First-principles data

1. V3S4 [P63/m]: r²SCAN (remark: without LO-TO splitting) highest zone-center phonon frequency 382 cm⁻¹
2. FeNbMoO6 [P42nm]: r2SCAN+U (remark: without LO-TO splitting) highest zone-center phonon frequency 842 cm⁻¹
3. LaMn2SiN [Cmcm]: r²SCAN (remark: without LO-TO splitting) highest zone-center phonon frequency 620 cm⁻¹
4. SrMgSi2P4 [I-4]: r²SCAN (remark: without LO-TO splitting) highest zone-center phonon frequency 507 cm⁻¹
5. MnIn2AlS6 [C2/c]: r²SCAN (remark: without LO-TO splitting) highest zone-center phonon frequency 381 cm⁻¹
6. Zr3AlN [Cmcm]: r²SCAN (remark: without LO-TO splitting) highest zone-center phonon frequency 507 cm⁻¹
7. BaCaSe2 [R-3m]: r2SCAN+rVV10 (remark: without LO-TO splitting) highest zone-center phonon frequency 211 cm⁻¹
8. Bi2CrS4 [C2/m]: r²SCAN (remark: has imaginary modes; without LO-TO splitting) highest zone-center phonon frequency 322 cm⁻¹